Relaxed structures from a DFT study of In on Hf's site near the interface of amorphous HfO2 on amorphous InGaZn4O7

They can include metastable forms and reference structures, such as a clean host or a free molecule. Learned potentials proposed many of the starting structures, and made any amorphous part.

A periodic cell (Ga11Hf39In12O157Zn44, net moment 1 μB), relaxed in r2SCAN:
263
Lattice="11 0 0 0 11 0 0 0 26.5684" pbc="T T T"
O 4.393 8.608 0.139
O 10.946 7.101 0.567
O 2.949 6.475 0.677
In 1.407 2.523 0.851
O 6.755 8.957 0.935
O 9.706 9.476 0.886
Zn 0.121 10.784 1.044
Zn 7.343 7.107 1.13
O 6.166 5.556 1.334
O 1.875 9.983 1.338
Zn 5.931 1.776 1.433
O 1.276 4.485 1.488
Zn 2.857 8.37 1.456
O 5.164 10.988 1.501
In 7.988 10.48 1.62
O 10.822 1.56 2.027
Zn 4.417 6.023 1.991
Zn 3.311 0.073 2.107
Zn 10.156 7.913 2.19
O 7.779 1.427 2.325
O 2.595 1.857 2.465
O 5.36 3.243 2.521
Zn 5.519 9.139 2.524
O 8.872 4.118 2.683
Zn 6.897 4.357 2.713
Ga 9.274 2.357 2.794
O 8.414 7.258 2.788
O 4.213 7.806 2.884
Zn 1.462 5.187 3.227
O 3.449 5.415 3.618
O 0.105 6.52 3.646
O 7.031 9.952 3.587
Zn 0.968 1.848 3.715
In 3.716 3.21 3.725
O 10.254 9.191 3.903
O 3.975 10.592 3.966
In 9.022 5.721 4.125
Zn 5.773 0.248 4.37
O 1.706 3.531 4.437
O 9.951 1.883 4.523
Zn 8.213 8.739 4.52
O 7.063 4.888 4.618
Ga 3.596 7.04 4.63
O 2.179 8.372 4.556
Zn 10.151 10.947 4.745
Ga 0.394 7.97 4.76
O 5.027 2.076 5.007
O 1.266 0.309 5.081
Ga 2.742 10.047 5.151
Zn 6.368 3.367 5.494
O 8.259 7.203 5.67
O 5.046 7.394 5.708
Zn 1.04 4.716 5.911
O 10.038 4.976 5.851
Zn 9.563 3.084 6.116
Zn 6.514 6.153 6.107
O 8.88 10.363 6.094
O 2.39 6.12 6.237
O 6.006 10.86 6.361
Ga 1.18 1.383 6.625
O 0.084 7.939 6.561
O 7.77 2.425 6.716
Zn 4.682 1.323 6.758
Zn 5.362 8.996 6.75
Ga 7.691 0.504 6.925
O 0.47 3.033 6.915
O 5.336 4.509 6.867
O 3.312 9.514 6.86
In 9.451 6.599 7.329
O 2.852 1.147 7.363
Zn 10.24 9.585 7.389
Zn 3.707 5.324 7.476
Zn 1.99 7.696 7.535
O 0.03 0.383 7.665
O 7.604 5.552 7.959
O 6.347 8.365 8.348
In 6.569 3.679 8.422
Ga 2.677 10.493 8.444
O 5.228 2.033 8.492
O 7.691 0.29 8.735
Zn 0.645 3.906 8.716
O 10.663 5.569 8.708
O 9.407 8.404 8.741
O 1.402 9.169 8.74
O 3.477 6.942 8.831
O 2.609 4.175 8.858
Zn 3.317 2.386 9.205
Ga 0.225 0.962 9.417
Zn 4.644 8.385 9.47
Zn 5.743 0.567 9.636
In 6.736 6.486 9.616
O 4.189 10.276 9.579
O 2.034 0.818 9.79
O 10.684 2.633 9.821
In 7.728 9.368 9.794
O 5.336 4.915 9.998
In 10.98 8.979 10.317
O 10.086 10.906 10.343
Zn 8.281 1.382 10.413
O 7.376 3.148 10.393
In 3.275 5.538 10.428
Ga 10.29 5.942 10.447
O 8.438 6.141 10.865
O 6.06 8.024 10.868
O 4.082 2.107 11.025
O 0.597 7.114 10.976
O 6.924 0.006 11.087
Zn 5.582 3.375 11.344
In 3.298 0.01 11.525
O 8.965 8.882 11.488
Zn 8.426 4.295 11.642
O 10.426 4.588 11.717
Zn 10.801 2.665 11.783
O 1.575 9.796 11.819
O 2.302 4.603 12.057
O 3.733 6.902 12.074
Zn 2.094 7.988 12.12
Zn 9.437 10.658 12.222
O 9.105 1.634 12.27
Zn 2.773 2.691 12.419
Zn 8.297 7.411 12.539
Ga 5.163 7.978 12.607
O 4.711 9.776 12.553
Zn 6.393 10.779 12.935
O 1.036 1.895 13.014
O 5.168 4.027 13.131
Zn 0.56 5.483 13.061
O 6.552 7.019 13.409
O 3.71 0.976 13.453
Zn 3.534 5.191 13.541
O 8.196 4.12 13.565
O 1.382 7.155 13.686
Zn 0.999 0.01 13.843
O 6.559 1.616 13.759
Ga 8.287 2.287 13.842
O 10.229 10.016 13.843
O 9.537 6.699 13.872
Zn 6.496 5.078 13.995
Zn 10.756 8.16 14.293
O 7.195 9.577 14.262
O 3.025 3.273 14.419
Zn 4.059 10.274 14.58
Hf 4.84 2.238 14.667
O 10.944 4.343 14.654
O 4.54 8.245 14.681
O 2.152 9.742 14.812
Hf 1.213 2.832 15.046
O 9.29 1.506 15.164
Hf 9.3 5.326 15.374
O 3.162 5.838 15.351
Hf 2.499 7.77 15.382
Hf 8.778 10.309 15.371
Hf 6.515 7.853 15.502
O 7.269 5.909 15.627
O 0.998 1.034 15.668
O 4.799 0.687 16.004
O 5.198 3.791 15.991
O 0.594 7.659 16.09
O 8.462 8.343 16.126
O 8.246 3.782 16.23
O 10.342 9.91 16.521
O 7.58 0.416 16.581
O 1.892 3.478 16.873
Hf 3.49 4.745 17.024
O 5.329 6.497 17.014
O 5.865 9.065 17.007
In 1.41 10.399 16.967
Hf 8.792 2.065 17.182
O 9.75 6.021 17.212
O 2.877 8.708 17.184
Hf 6.63 4.686 17.372
Hf 10.136 8.053 17.438
Hf 5.861 0.034 17.657
O 10.239 3.505 18.081
O 2.099 0.848 18.242
Hf 4.451 7.901 18.173
O 10.157 0.998 18.298
O 7.262 2.799 18.29
O 2.991 6.189 18.354
O 4.891 4.205 18.474
Hf 0.949 2.341 18.559
O 0.242 9.399 18.706
O 7.645 5.784 18.809
O 8.736 8.618 18.92
O 7.469 0.192 19.039
O 4.704 9.858 18.951
O 5.115 1.463 19.226
Hf 9.552 5.086 19.202
O 2.281 3.754 19.395
O 0.322 6.837 19.372
Hf 9.372 10.563 19.565
O 5.616 7.394 19.825
Hf 4.178 3.19 20.067
Hf 1.86 5.654 20.107
Hf 7.19 1.926 20.253
Hf 7.65 7.621 20.263
O 8.613 3.593 20.388
Hf 1.046 8.727 20.378
O 0.59 1.964 20.561
O 2.754 7.557 20.648
O 2.384 10.263 20.596
Hf 4.34 10.932 20.552
O 10.917 4.651 20.764
O 8.952 1.08 20.857
O 8.968 6.363 20.986
O 5.9 3.353 21.113
O 10.873 10.314 21.094
O 3.332 1.627 21.21
O 3.646 5.043 21.203
O 8.348 9.474 21.313
O 6.154 0.486 21.444
Hf 9.97 2.698 21.583
Hf 4.685 7.32 21.651
Hf 1.568 0.679 21.837
O 4.717 9.395 21.882
O 6.707 7.924 22.15
O 10.963 7.952 22.086
O 1.418 5.909 22.328
Hf 10.25 5.859 22.472
O 7.907 2.511 22.749
O 5.776 5.836 22.675
Hf 6.615 9.975 22.666
Hf 6.535 4.006 22.941
Hf 9.889 9.81 22.86
O 10.84 1.139 22.986
O 1.812 3.267 23.021
Hf 3.022 4.71 23.148
O 1.629 9.706 23.061
O 10.348 3.901 23.218
O 3.582 7.226 23.375
O 8.289 5.388 23.525
Hf 1.556 7.692 23.468
O 4.651 3.451 23.637
O 8.284 10.823 23.589
O 2.352 0.972 23.808
O 8.855 8.183 23.773
Hf 7.106 7.041 24.092
O 5.737 0.599 24.257
Hf 0.585 2.458 24.478
O 10.99 6.686 24.505
O 6.078 8.864 24.5
Hf 7.751 1.43 24.664
Hf 4.036 1.839 24.798
O 10.76 9.646 24.773
Zn 9.143 4.077 24.865
O 2.495 5.631 24.896
O 7.144 3.507 25.024
O 9.526 2.133 25.142
Hf 1.827 10.401 25.059
O 5.601 6.096 25.272
O 2.149 8.375 25.297
Hf 3.911 7.143 25.493
O 2.46 2.854 25.649
Hf 9.847 8.058 25.655
O 3.678 0.012 25.758
O 0.028 4.067 25.755
O 8.168 6.989 25.926
O 0.781 0.885 26.042
Hf 5.572 10.156 26.061
O 7.307 0.346 26.338
O 5.207 2.614 26.348
Zn 5.919 4.434 26.293
Hf 1.099 5.642 26.41

A periodic cell (Ga11Hf39In12O157Zn44, net moment 1 μB), relaxed in r2SCAN:
263
Lattice="11 0 0 0 11 0 0 0 26.5684" pbc="T T T"
O 4.382 8.613 0.148
O 10.942 7.115 0.543
O 2.945 6.477 0.672
In 1.465 2.506 0.847
O 6.766 8.965 0.917
O 9.718 9.494 0.86
Zn 7.34 7.106 1.117
Zn 0.162 10.776 1.056
O 6.176 5.542 1.312
Zn 5.894 1.793 1.431
O 1.283 4.471 1.479
Zn 2.862 8.364 1.471
O 1.862 9.959 1.509
O 5.166 10.979 1.515
In 7.989 10.507 1.577
O 10.857 1.568 2.023
Zn 4.43 6.015 1.977
Zn 3.327 0.061 2.159
Zn 10.163 7.926 2.173
O 7.801 1.443 2.292
O 2.624 1.861 2.479
Zn 5.54 9.144 2.514
O 5.392 3.245 2.575
O 8.897 4.123 2.684
Zn 6.922 4.364 2.701
Ga 9.298 2.359 2.776
O 8.425 7.258 2.782
O 4.246 7.799 2.886
Zn 1.472 5.177 3.222
O 3.454 5.422 3.618
O 0.118 6.516 3.643
O 7.056 9.963 3.576
Zn 0.985 1.844 3.718
In 3.736 3.216 3.745
O 10.264 9.183 3.902
O 4.002 10.584 4.005
In 9.042 5.718 4.124
Zn 5.8 0.244 4.381
O 1.719 3.53 4.445
O 9.963 1.879 4.516
Zn 8.218 8.71 4.476
O 7.086 4.886 4.626
Ga 3.628 7.046 4.617
O 2.199 8.358 4.586
Zn 10.151 10.943 4.73
Ga 0.407 7.964 4.759
O 5.036 2.067 5.034
O 1.28 0.304 5.096
Ga 2.753 10.04 5.17
Zn 6.374 3.367 5.489
O 8.273 7.203 5.675
O 5.059 7.39 5.723
Zn 1.055 4.705 5.923
O 10.053 4.971 5.86
Zn 9.572 3.077 6.107
Zn 6.529 6.146 6.104
O 8.902 10.378 6.106
O 2.396 6.102 6.274
O 6.026 10.852 6.376
Ga 1.186 1.369 6.642
O 0.087 7.932 6.563
O 7.782 2.426 6.731
Zn 4.688 1.302 6.769
Zn 5.384 8.993 6.757
Ga 7.706 0.505 6.939
O 0.473 3.018 6.93
O 5.351 4.511 6.888
O 3.332 9.518 6.88
In 9.468 6.584 7.331
O 2.858 1.151 7.395
Zn 10.235 9.572 7.38
Zn 3.716 5.312 7.508
Zn 2 7.673 7.54
O 0.063 0.349 7.693
O 7.626 5.539 7.977
In 6.589 3.662 8.426
O 6.365 8.363 8.369
O 5.243 2.026 8.497
Ga 2.681 10.48 8.457
O 7.704 0.284 8.75
Zn 0.65 3.893 8.729
O 10.681 5.569 8.731
O 9.422 8.401 8.763
O 1.431 9.133 8.759
O 2.609 4.179 8.902
O 3.494 6.929 8.862
Zn 3.323 2.385 9.202
Ga 0.231 0.937 9.441
Zn 4.652 8.38 9.472
Zn 5.754 0.565 9.64
In 6.738 6.474 9.616
O 4.197 10.269 9.601
O 2.038 0.794 9.818
O 10.683 2.611 9.831
In 7.746 9.364 9.812
O 5.338 4.917 10.045
In 10.993 8.957 10.313
Zn 8.299 1.363 10.437
O 7.372 3.124 10.415
O 10.08 10.896 10.379
In 3.272 5.556 10.477
Ga 10.304 5.924 10.471
O 8.446 6.123 10.874
O 6.049 7.993 10.881
O 4.081 2.114 11.013
O 0.584 7.102 11.049
O 6.933 10.994 11.095
Zn 5.563 3.374 11.367
O 8.976 8.878 11.534
In 3.299 10.979 11.527
Zn 8.426 4.266 11.639
O 10.422 4.551 11.727
Zn 10.789 2.627 11.792
O 1.516 9.791 11.802
O 2.295 4.586 12.093
O 3.676 6.921 12.159
O 9.102 1.605 12.325
Zn 2.015 7.997 12.286
Zn 9.465 10.636 12.274
Zn 2.759 2.666 12.407
Zn 8.317 7.369 12.523
Ga 5.165 7.954 12.609
O 4.745 9.762 12.569
Zn 6.391 10.824 12.931
O 1.027 1.798 12.992
Zn 0.564 5.407 13.088
O 5.135 4.035 13.181
O 3.763 1.003 13.395
O 6.586 7.039 13.416
O 8.186 4.112 13.57
Zn 3.468 5.141 13.634
Zn 1.045 10.839 13.742
O 6.556 1.651 13.767
O 1.276 7.072 13.833
Ga 8.297 2.286 13.898
O 9.529 6.631 13.883
Zn 6.496 5.106 13.975
O 10.178 10.024 13.982
O 7.133 9.643 14.341
O 2.928 3.205 14.432
Zn 10.641 8.135 14.363
O 2.361 9.565 14.387
Zn 4.153 10.289 14.538
O 10.92 4.194 14.629
Hf 4.809 2.266 14.665
O 4.609 8.17 14.723
Hf 1.128 2.616 15.014
O 9.384 1.541 15.215
Hf 9.302 5.23 15.336
Hf 2.573 7.822 15.34
O 3.104 5.833 15.432
Hf 8.67 10.413 15.4
Hf 6.539 7.854 15.526
O 1.087 0.734 15.611
O 7.304 5.909 15.623
O 4.677 0.673 15.981
O 5.095 3.795 16.035
O 8.64 8.374 16.044
O 0.608 8.359 16.129
O 8.192 3.74 16.23
O 7.362 0.671 16.373
O 1.787 3.399 16.803
O 5.416 6.585 17.006
O 5.992 9.127 17.024
Hf 3.377 4.697 17.096
O 9.909 6.035 17.099
O 3.019 8.806 17.085
In 1.56 10.366 17.099
O 9.569 10.218 17.21
Hf 8.683 2.055 17.254
Hf 6.603 4.73 17.371
Hf 10.177 8.014 17.521
Hf 5.809 0.114 17.609
O 10.187 3.487 18.128
O 10.268 1.05 18.225
Hf 4.508 7.919 18.173
O 2.173 0.929 18.261
O 2.997 6.291 18.325
O 7.252 2.945 18.368
Hf 0.982 2.401 18.548
O 4.874 4.303 18.486
O 0.378 9.415 18.647
O 7.691 5.837 18.73
O 7.55 0.382 18.845
O 4.711 9.898 18.923
O 8.806 8.544 18.97
O 5.121 1.514 19.188
O 2.325 3.878 19.228
Hf 9.54 5.105 19.218
O 0.286 6.877 19.297
Hf 9.349 10.554 19.448
O 5.616 7.421 19.838
Hf 4.194 3.251 20.073
Hf 1.834 5.708 20.118
Hf 7.2 2 20.302
Hf 7.646 7.66 20.322
O 8.616 3.689 20.438
Hf 1.056 8.795 20.411
O 0.629 2.035 20.535
Hf 4.338 10.986 20.517
O 2.383 10.323 20.559
O 9.003 1.148 20.715
O 10.949 4.694 20.735
O 2.723 7.586 20.675
O 8.96 6.383 20.975
O 10.84 10.351 21.024
O 5.887 3.421 21.107
O 3.338 1.686 21.173
O 3.58 5.025 21.2
O 8.312 9.528 21.235
O 6.17 0.501 21.368
Hf 9.992 2.73 21.564
Hf 4.674 7.373 21.68
Hf 1.576 0.737 21.826
O 4.689 9.453 21.863
O 10.937 7.976 22.06
O 6.687 7.992 22.177
O 1.398 5.931 22.328
Hf 10.206 5.886 22.501
O 7.847 2.499 22.648
O 5.756 5.876 22.639
Hf 6.561 10.046 22.7
Hf 9.864 9.856 22.817
O 10.826 1.151 22.933
O 1.742 3.255 22.964
Hf 6.552 4.059 22.97
O 1.625 9.714 22.978
O 10.297 3.928 23.204
Hf 2.963 4.68 23.152
O 3.567 7.27 23.375
O 8.271 5.47 23.471
Hf 1.534 7.709 23.456
O 8.268 10.874 23.532
O 4.629 3.48 23.631
O 2.352 0.99 23.771
O 8.829 8.249 23.764
Hf 7.094 7.075 24.101
O 5.718 0.588 24.203
Hf 0.535 2.464 24.483
O 10.954 6.716 24.475
O 6.034 8.884 24.507
Hf 7.753 1.488 24.647
O 10.768 9.671 24.71
Hf 4.058 1.879 24.846
Zn 9.133 4.125 24.911
O 2.457 5.665 24.875
O 7.175 3.554 24.965
Hf 1.828 10.429 24.985
O 9.539 2.082 25.1
O 5.586 6.105 25.258
O 2.14 8.413 25.276
Hf 3.901 7.157 25.488
O 2.393 2.897 25.587
Hf 9.843 8.101 25.634
O 3.656 0.016 25.749
O 10.981 4.097 25.742
O 8.176 7.017 25.912
O 0.811 0.869 26.047
Hf 5.549 10.173 26.065
O 7.284 0.366 26.299
Zn 5.903 4.39 26.265
O 5.108 2.589 26.371
Hf 1.085 5.638 26.414

A periodic cell (Ga11Hf39In12O157Zn44, net moment 1 μB), relaxed in r2SCAN:
263
Lattice="11 0 0 0 11 0 0 0 26.5684" pbc="T T T"
O 4.386 8.639 0.187
O 10.962 7.138 0.532
O 2.949 6.516 0.7
O 9.737 9.511 0.822
In 1.46 2.509 0.851
O 6.785 8.978 0.914
Zn 0.198 10.771 1.05
Zn 7.357 7.115 1.103
O 6.188 5.555 1.314
Zn 5.909 1.805 1.431
O 1.302 4.477 1.49
Zn 2.868 8.377 1.511
O 5.173 10.994 1.524
O 1.861 9.96 1.601
In 8.013 10.518 1.566
O 10.865 1.57 2.02
Zn 4.443 6.026 1.982
Zn 3.34 0.072 2.182
Zn 10.176 7.936 2.157
O 7.813 1.449 2.287
O 2.63 1.869 2.484
Zn 5.558 9.148 2.503
O 5.402 3.253 2.578
O 8.907 4.129 2.678
Zn 6.931 4.372 2.7
Ga 9.309 2.364 2.771
O 8.44 7.264 2.775
O 4.276 7.803 2.909
Zn 1.483 5.178 3.235
O 3.464 5.424 3.624
O 0.122 6.511 3.646
O 7.072 9.969 3.57
Zn 0.993 1.841 3.72
In 3.743 3.219 3.746
O 10.268 9.179 3.896
O 4.01 10.584 4.025
In 9.053 5.718 4.12
Zn 5.811 0.238 4.382
O 9.967 1.878 4.511
O 1.726 3.527 4.455
Zn 8.222 8.696 4.452
O 7.099 4.883 4.628
Ga 3.641 7.047 4.62
O 2.203 8.348 4.584
Zn 10.149 10.94 4.72
Ga 0.41 7.96 4.76
O 5.043 2.061 5.031
O 1.279 0.298 5.096
Ga 2.749 10.03 5.169
Zn 6.377 3.364 5.482
O 8.281 7.202 5.669
O 5.057 7.375 5.747
Zn 1.053 4.691 5.93
O 10.054 4.963 5.862
Zn 9.567 3.07 6.102
Zn 6.538 6.139 6.107
O 8.905 10.388 6.105
O 2.385 6.091 6.283
O 6.024 10.843 6.381
Ga 1.184 1.352 6.646
O 0.087 7.932 6.566
O 7.78 2.42 6.733
Zn 4.679 1.295 6.761
Zn 5.379 8.988 6.76
Ga 7.703 0.501 6.941
O 0.461 2.997 6.932
O 5.351 4.497 6.883
O 3.315 9.504 6.884
In 9.469 6.573 7.329
O 2.855 1.14 7.408
Zn 10.209 9.56 7.374
Zn 3.719 5.304 7.498
Zn 1.992 7.652 7.552
O 0.089 0.308 7.705
O 7.624 5.531 7.969
In 6.582 3.65 8.425
O 6.358 8.351 8.37
O 5.241 2.01 8.492
Ga 2.669 10.457 8.461
Zn 0.648 3.874 8.728
O 10.681 5.553 8.732
O 7.712 0.269 8.752
O 9.414 8.387 8.765
O 1.451 9.091 8.809
O 2.606 4.153 8.89
O 3.495 6.899 8.865
Zn 3.32 2.361 9.195
Ga 0.225 0.916 9.446
Zn 4.638 8.359 9.469
Zn 5.742 0.539 9.62
In 6.73 6.459 9.61
O 4.19 10.25 9.598
O 2.03 0.763 9.832
O 10.693 2.592 9.839
In 7.731 9.344 9.817
O 5.342 4.893 10.035
In 10.972 8.937 10.321
Zn 8.272 1.347 10.433
O 7.362 3.111 10.413
O 10.086 10.87 10.39
In 3.277 5.505 10.47
Ga 10.291 5.893 10.471
O 8.435 6.103 10.869
O 6.046 7.983 10.877
O 4.061 2.108 11.014
O 0.552 7.086 11.064
O 6.903 10.974 11.085
Zn 5.559 3.35 11.373
O 8.956 8.859 11.542
In 3.277 10.974 11.521
Zn 8.413 4.25 11.642
O 10.41 4.525 11.731
Zn 10.785 2.607 11.802
O 1.519 9.77 11.89
O 2.266 4.577 12.096
O 3.68 6.884 12.121
Zn 2.03 7.944 12.216
O 9.086 1.591 12.299
Zn 9.445 10.623 12.273
Zn 2.748 2.661 12.413
Zn 8.311 7.335 12.53
Ga 5.151 7.933 12.59
O 4.676 9.727 12.562
Zn 6.327 10.814 12.907
O 1.01 1.79 13.037
Zn 0.497 5.438 13.108
O 5.11 4.033 13.173
O 3.743 0.985 13.399
O 6.566 7.015 13.411
O 8.18 4.095 13.571
Zn 3.44 5.132 13.64
O 6.514 1.655 13.717
O 9.589 6.571 13.825
O 1.316 7.104 13.816
Zn 1.019 10.851 13.765
Ga 8.261 2.267 13.865
Zn 6.481 5.067 13.976
O 10.156 10.014 13.979
Zn 10.639 8.13 14.298
O 7 9.642 14.32
O 2.938 3.203 14.424
Zn 4.13 10.275 14.537
Hf 4.798 2.253 14.676
O 10.946 4.228 14.701
O 4.519 8.128 14.687
O 2.288 9.696 14.682
Hf 1.142 2.649 15.035
O 9.313 1.5 15.172
Hf 9.291 5.245 15.377
Hf 2.554 7.775 15.371
Hf 8.592 10.383 15.364
O 3.059 5.79 15.467
Hf 6.482 7.81 15.499
O 7.274 5.855 15.613
O 0.973 0.824 15.725
O 8.527 8.28 15.863
O 4.619 0.675 16.002
O 5.112 3.771 16.047
O 0.542 8.314 16.104
O 7.281 0.686 16.322
O 8.266 3.722 16.274
O 1.917 3.271 16.857
In 1.475 10.246 16.946
O 5.39 6.557 16.998
O 5.948 9.114 16.983
Hf 3.424 4.674 17.139
O 9.829 6.135 17.105
O 9.453 10.237 17.113
Hf 8.659 1.942 17.214
O 2.96 8.706 17.159
Hf 6.642 4.699 17.392
Hf 9.961 8.15 17.372
Hf 5.783 0.105 17.597
O 10.39 3.728 18.119
Hf 4.511 7.896 18.19
O 2.191 0.797 18.258
O 10.241 1.229 18.338
O 7.277 2.917 18.349
O 3.03 6.252 18.377
O 4.915 4.277 18.516
Hf 0.88 2.474 18.566
O 0.269 9.457 18.58
O 7.69 5.822 18.741
O 7.569 0.406 18.795
O 4.745 9.875 18.93
O 8.76 8.567 18.97
O 5.106 1.509 19.176
Hf 9.584 5.194 19.231
O 2.343 3.862 19.276
O 0.34 6.902 19.403
Hf 9.396 10.603 19.382
O 5.63 7.413 19.854
Hf 4.207 3.259 20.112
Hf 1.866 5.708 20.153
Hf 7.231 2.006 20.275
Hf 1.021 8.758 20.319
O 8.659 3.677 20.385
Hf 7.646 7.687 20.354
O 2.352 10.388 20.367
O 0.653 2.059 20.544
Hf 4.353 10.985 20.503
O 2.734 7.631 20.677
O 8.997 1.118 20.754
O 10.957 4.713 20.782
O 8.967 6.41 21
O 10.863 10.351 20.986
O 5.922 3.412 21.118
O 3.351 1.673 21.184
O 3.633 5.069 21.214
O 8.323 9.53 21.245
O 6.187 0.505 21.349
Hf 9.982 2.733 21.572
Hf 4.678 7.387 21.684
Hf 1.582 0.713 21.8
O 4.662 9.479 21.87
O 10.949 8.018 22.045
O 6.668 8.034 22.196
O 1.428 5.97 22.342
Hf 10.242 5.891 22.505
O 5.79 5.893 22.646
O 7.9 2.53 22.656
Hf 6.537 10.087 22.724
Hf 9.829 9.874 22.753
O 10.854 1.155 22.92
O 1.75 9.757 22.895
O 1.792 3.34 23.009
Hf 6.587 4.074 22.973
O 10.32 3.928 23.213
Hf 3.024 4.753 23.184
O 3.569 7.237 23.376
Hf 1.543 7.773 23.421
O 8.295 5.483 23.482
O 8.264 10.887 23.543
O 4.664 3.507 23.642
O 2.356 1.042 23.749
O 8.828 8.271 23.76
Hf 7.104 7.091 24.101
O 5.728 0.602 24.192
Hf 0.574 2.489 24.465
O 10.988 6.736 24.462
O 6.01 8.89 24.526
O 10.843 9.633 24.61
Hf 7.78 1.508 24.658
Hf 4.071 1.909 24.845
Zn 9.161 4.136 24.916
O 2.508 5.658 24.937
Hf 1.855 10.464 24.935
O 7.199 3.569 24.972
O 9.569 2.087 25.099
O 2.189 8.455 25.239
O 5.596 6.131 25.269
Hf 3.91 7.191 25.504
O 2.411 2.888 25.612
Hf 9.87 8.118 25.603
O 3.666 0.035 25.733
O 0.006 4.105 25.749
O 8.204 7.032 25.906
O 0.83 0.854 26.036
Hf 5.552 10.188 26.076
O 7.287 0.384 26.301
Zn 5.916 4.409 26.26
O 5.132 2.602 26.369
Hf 1.106 5.647 26.43
